Within PET-MAD-S 1.6 (machine-learned potential), the (100) face of tetragonal lanthanum copper germanide (LaCu2Ge2) (#139) (film thickness 4.2 Å) is found to have a surface energy of 1.3 J/m².